Computed values

r²SCAN+rVV10 gives the reaction Al-N + H2S → Al-SH + H-N of one molecule with one Al-N bond in a-AlN (product of attack at the Al of one AlN4 unit, on a typical 1.87 Å bond whose leaving N was shared by 3 Al at 110° and 114° to it) (remark: a learned potential made the glass; other bonds change too; the molecule falls apart with no barrier; the attacked bond doesn't fully break) an Al(attacked)–N(leaving) distance of 2.07 Å, a d(Al–S) between the attacked atom and the S from the molecule of 2.33 Å, a distance between the attacking molecule's sulfur and the transferring hydrogen of 3.68 Å and a distance between the leaving-group nitrogen and the transferring hydrogen of 1.03 Å.
r²SCAN gives a Ga atom (bonded to 4 O; 3.14 Å from the defect) at an O vacancy holding two H (charge +2; as one H on metal and a hydroxyl; the missing O was bonded to 2 Ga and 1 Zn; nearest metals Zn at 1.7 Å, Ga at 1.8 Å, Ga at 3.1 Å, Ga at 3.3 Å and Ga at 3.3 Å) in non-crystalline Ga-Zn oxide of metal composition Ga:Zn = 2:1 (remark: not checked against measurements; a learned potential made the glass; includes a lasting rearrangement of the glass; without the cell's charged background, about 0.2 eV higher per unit of positive charge; with the core hole its sign may differ) an initial-state Ga 1s core-level shift (CLS) from the mean Ga binding energy in the defect-free film of -0.38 eV and an initial-state ΔBE(Ga 1s) vs. the same atom without the defect of -0.08 eV.
TASK on r²SCAN geometries gives F-43m AlP with [O_P] = 1.5×10²¹ cm⁻³ (6.25% of P sites) (periodically repeated neutral impurity with 3m point symmetry, at the pure host's r2SCAN lattice constants, SOC not included) (remark: not checked against measurements; one dopant per cell can't show mixed charge states) a host-band free-carrier count per dopant of 0.00.
binary-encounter-Bethe (BEB) theory on Hartree-Fock orbitals with an ωB97M-V threshold gives gaseous InH2(OH2) (name: aquadihydridoindium) (remark: this method missed its lab check) a peak electron-impact TICS of 7.64 Å².
HSE06+D3(BJ) gives a near-interface oxygen vacancy in the a-Al2O3/SnO(001) stack (1.7 Å into the amorphous Al2O3 from interface 1, total charge 0, reaction: the O vacancy + H2 → 2 H on its cations) (remark: one path at one site in one model; not checked against measurements) an initial-state energy, EIS, with the lone neutral site and H2 in the gas phase as the energy zero of -0.17 eV, a saddle-point energy relative to the neutral site and H2 at infinite separation of 0.72 eV and a formation energy of the final state from the neutral site and gas-phase H2 of -0.92 eV.
LAK on r²SCAN geometries gives an In atom (neighbours O at 2.09, 2.09, 2.28, 2.31 and 2.40 Å; H at 1.89 Å; nearest metal Ga at 2.99 Å; 1.89 Å from the defect) at interstitial H (charge -1; as H on metal; nearest metals In at 1.9 Å, In at 2.0 Å, In at 2.3 Å, Ga at 3.2 Å and In at 3.3 Å) in non-crystalline In-Ga oxide of metal composition In:Ga = 2:1 (remark: such values missed their lab check, which had only other elements; a learned potential made the glass; usually not the lowest form at this charge) a ¹¹⁵In C_Q of 192 MHz and a quadrupolar asymmetry of 0.12.
rev-vdW-DF2//r²SCAN+rVV10 gives the ligand transfer F* + Sn(acac)2 → acac* + SnF(acac), which hands acac to a top Zr atom (originally bonded to 5 F and 3 O) on fluorinated monoclinic ZrO2(-111), with 18.0 F per nm² (1.33 nm² cell) (remark: not checked against measurements; the starting site has a lower form; the surface is metastable, as it has a lower form) an energy of the lowest-energy bound state located relative to the separated reactants of -2.18 eV and a ΔE (most strongly bound state found → separated products) of 1.60 eV.
r²SCAN+rVV10 gives an Al atom (in CH3Al; bonded to C, and to 4 Ta of the surface) of the adsorbed product of the step AlMe2* → AlMe* + Me* (earlier: AlMe3 monomer dissociates at its bond to Me) on clean Ta(110) (adsorbed at a surface density of 0.81 × 10¹⁴ per cm²) (remark: the product may have lower forms) an aluminum–carbon bond length of 1.96 Å, a closest Al–Ta contact distance to the surface of 2.68 Å, a d_max(Al–Ta) to the surface of 3.24 Å and a vertical offset Δz from the highest non-H atom of the pre-adsorption surface of 2.2 Å.
PBEsol on r²SCAN geometries predicts that Bi migration by the vacancy mechanism in Ti2AlN [P63/mmc] (on Al's site, paired with a vacancy of Al) (remark: not checked against measurements) has an Eb(solute–vacancy), with Eb > 0 for attraction of 0.48 eV.
GGA-PBEsol gives 1L SiS (SnS-type) with a neutral 180° domain wall (starting wall site a row with the metal on the upper side, wall density two per 10 cells) (remark: not checked against measurements; the wall may be at a saddle, and functionals differ widely) a wall line energy γDW (negative values indicate a preference for stripes) of 259.87 meV/Å, a domain wall thickness from the maximum gradient between adjacent rows of 3.8 Å and a maximum polar displacement between domain walls normalized to the single-domain value of 1.06.
GGA-PBEsol gives the band of the Ga-O stretch of OH bonded to Ga (one mode per cell) at the reacting site before the step O-SiH3* + H2O → O-SiH2(OH)* + H2 (earlier: SiH3(NiPr2) binds at O-H and loses NiPr2 as HNiPr2) on InGaZnO4 (amorphous, surface OH: 6.9 nm⁻²) (simulation cell of 1.2 nm²) (remark: not checked against measurements; one small patch, and a learned potential made the glass; rough, from few k-points) a total in-plane IR intensity per cell (both components added) of 150 km/mol.
r²SCAN predicts that Pd on Zr's site next to a vacancy of Zr in rock-salt ZrN [Fm-3m] (in the lowest form on its migration path) (remark: a rival form or path lies close; not checked against measurements) has a lowest principal elastic dipole moment (positive sign: defect expands the lattice) of -2.4 eV, a P2, elastic dipole tensor eigenvalue with P1 ≤ P2 ≤ P3 (positive for expansion) of 2.2 eV and an elastic dipole tensor, max. principal value (> 0 for expansion) of 3.4 eV.
harmonic transition-state theory on rev-vdW-DF2 gives the reaction Rh(C2H4)2(Cp)* → Rh(C2H4)(Cp)* + C2H4* on Rh(111) precovered with 12.7 H per nm² (A = 1.57 nm²) (remark: this method missed its lab check on clean surfaces' barriers; any barrier to entering the layer is left out; only an estimate, as no saddle converged; may be too fast, as any rise to the separated fragments isn't counted) a log10(reaction probability per collision from the gas) at 300 °C, site blocking by the layer ignored of -3.6.
r²SCAN+rVV10 predicts that the band of the skeletal bend at CH bonded to two C and Ru (the lower in wavenumber of 2 such; 2 modes per cell) at the reacting site after the step RuCp2 → Ru(C5H5)* + C5H5* on clean Mo(110) (simulation cell of 1.1 nm²) (remark: not checked against measurements; the product may have lower forms) has an absolute IR intensity A per cell (E-field perpendicular to the surface) of 0.0 km/mol.
RPBE gives a perfect crystal of hcp Ru ((20-21) planes pulled apart along their normal at 0 K, in-plane lattice constrained, no shear, smallest repeat cell with slip ruled out, positive for tension) a normal stress σ at a strain of 0% of 0.0 GPa, a normal stress σ at a strain of 3% of 14.3 GPa, a normal stress σ at a strain of 6% of 25.1 GPa, a normal stress σ at a strain of 9% of 32.9 GPa, a normal stress σ at a strain of 12% of 38.3 GPa and a normal stress σ at a strain of 15% of 41.6 GPa.
PW6B95-D3(BJ)//ωB97X-D3(BJ) predicts that the protonolysis reaction ZrCl2F2(g) + HF(g) → ZrClF3(g) + HCl(g) (remark: the same calculation in ωB97M-V missed its lab check on activation energies) has a H(TS) − H(separated reactants) at 298 K on the singlet (S = 0) surface of -3.8 kJ mol⁻¹.